DFT results

With r²SCAN, we obtain for Lu2Sc4TaO12 (space group P1) a highest phonon frequency at q = 0 for the cell used in the calculation of 788.1 cm⁻¹ and an E<sub>mix</sub> (ref. Sc<sub>6</sub>TaO<sub>12</sub> and Lu<sub>6</sub>TaO<sub>12</sub>, both R-3) of 5.346 meV/atom.
Calculations on Hf<sub>4</sub>AlSnC<sub>2</sub> (space group P-6m2) with GGA-PBEsol yield an elastic stiffness coefficient c<sub>33</sub> of 266.0 GPa, an elastic stiffness coefficient c<sub>44</sub> of 109.0 GPa, a Poisson's ratio from the Hill-averaged bulk and shear moduli of 0.214, a polycrystalline longitudinal elastic wave velocity v<sub>l</sub> of 5.090 km s⁻¹, a transverse elastic wave velocity in the polycrystal of 3.071 km s⁻¹ and a θ<sub>D</sub>^el of 396.3 K.
Calculations on TiPdAuIn (space group F-43m) with PET-OMat-S (machine-learned potential) yield a heat of formation of -0.45 eV/atom.
Calculations on ordered Rb<sub>0.75</sub>K<sub>0.25</sub>H (space group Cmmm) with r²SCAN (remark: doubtful) yield a CBM effective mass of 0.51 m_e.
With AM05+SOC, we obtain for ZrAgCu (space group P-6m2) a mean density of states in a window of roughly ±0.2 eV centred on E<sub>F</sub> of 0.662 states/eV per atom and an average band velocity magnitude at E<sub>F</sub> of 4.611 10⁵ m/s.
Calculations on K<sub>2</sub>Na<sub>2</sub>MgZn<sub>3</sub>P<sub>4</sub> (space group Fmm2) with r²SCAN yield a CBM effective mass of 0.19 m_e.
With GGA-PBEsol, we obtain for K<sub>2</sub>CdSiTe<sub>4</sub> (space group I-42m) (+3.6% shear strain between [110] and [001]) a min. optical phonon freq. at Γ (imag. as negative) of 39.87 cm⁻¹.
With evGW@r2SCAN, we obtain for K<sub>2</sub>HfCl<sub>2</sub>I<sub>4</sub> (space group C2/m) (+2.4% uniaxial strain along [001]) a computed bandgap energy of 5.09 eV.
Calculations on LaAg<sub>2</sub>Si<sub>2</sub> (space group Fmmm) with GGA-PBEsol yield a mean density of states in a window of roughly ±0.4 eV centred on E<sub>F</sub> of 0.270 states/eV per atom.
With r²SCAN, we obtain for In3Ga2As2P3 (space group R3m) a heat of formation of -0.37 eV/atom.
With GGA-PBEsol, we obtain for CaCr<sub>2</sub>As<sub>2</sub> (space group P-3m1) (remark: not the ground state) a min. optical phonon freq. at Γ (imag. as negative) of 106.7 cm⁻¹.
Calculations on ordered Sc<sub>0.25</sub>Al<sub>0.75</sub>N (space group P3m1) (-1% biaxial strain in the (0001) plane) with HSE06 yield a computed bandgap energy of 4.17 eV.
With DSH, we obtain for BaPb2O3 (space group Imma) (on the lattice of BaSn2O3) a computed lowest direct bandgap of 2.599 eV.
With HSE06, we obtain for RbCrS<sub>2</sub> (space group R3m) an a-axis lattice constant of 3.664 Å, a unit cell dimension c of 22.32 Å, a density ρ of 3.870 g/cc, an average distance from each atom to its closest neighbor of 2.650 Å, a shortest S–X distance (X in the first shell) of 2.457 Å and a longest center-to-vertex distance in the S coordination polyhedron of 2.461 Å.
With r²SCAN, we obtain for CdMg<sub>3</sub>ZnS<sub>2</sub>Te<sub>3</sub> (space group Cm) a shortest Te–X distance (X in the first shell) of 2.657 Å and a longest center-to-vertex distance in the Te coordination polyhedron of 2.830 Å.
Calculations on Hf8AlPb3 (space group P422) with LDA yield a computed bandgap energy of 0.00 eV.